Simulation summary

DFT-PBEsol gives trigonal TiTa2WN4 (No. 156) a stiffness matrix element C33 of 799.2 GPa, a stiffness matrix element C44 of 223.9 GPa and a νH of 0.220.
DFT-HSE06 predicts that hexagonal TaIrCo (No. 194) has a stiffness matrix element C33 of 578.9 GPa, a stiffness matrix element C44 of 128.6 GPa and a νH of 0.292.
DFT-PBEsol predicts that trigonal HfZrBiSb (No. 164) has a stiffness matrix element C33 of 137.7 GPa, a stiffness matrix element C44 of 94.51 GPa, a νH of 0.308, a speed of sound (longitudinal, polycrystalline) of 3.924 km s⁻¹, a S-wave velocity of the polycrystalline material of 2.066 km s⁻¹ and a Debye temperature derived from elastic moduli of 236.2 K.
DFT-HSE06 predicts that trigonal VMoC (No. 156) has a stiffness matrix element C33 of 514.0 GPa, a stiffness matrix element C44 of 131.6 GPa and a νH of 0.251.
DFT-r2SCAN gives rhombohedral HfZn3Ga3 (No. 166) a stiffness matrix element C33 of 152.8 GPa, a stiffness matrix element C44 of 37.54 GPa, a νH of 0.254, a speed of sound (longitudinal, polycrystalline) of 4.478 km s⁻¹, a S-wave velocity of the polycrystalline material of 2.572 km s⁻¹ and a Debye temperature derived from elastic moduli of 326.3 K.
DFT-PBEsol gives trigonal W2RuNi2Si4 (No. 156) a stiffness matrix element C33 of 293.8 GPa, a stiffness matrix element C44 of 74.34 GPa, a νH of 0.340, a speed of sound (longitudinal, polycrystalline) of 5.738 km s⁻¹, a S-wave velocity of the polycrystalline material of 2.826 km s⁻¹ and a Debye temperature derived from elastic moduli of 386.6 K.
DFT-PBEsol predicts that YRu2Zn2C (P4/mmm) has a stiffness matrix element C33 of 240.9 GPa, a stiffness matrix element C44 of 64.64 GPa and a νH of 0.281.
DFT-PBEsol predicts that Rh5Pt2 (I4/mmm) has a stiffness matrix element C33 of 438.7 GPa, a stiffness matrix element C44 of 152.6 GPa, a νH of 0.294, a speed of sound (longitudinal, polycrystalline) of 5.592 km s⁻¹, a S-wave velocity of the polycrystalline material of 3.021 km s⁻¹ and a Debye temperature derived from elastic moduli of 417.1 K.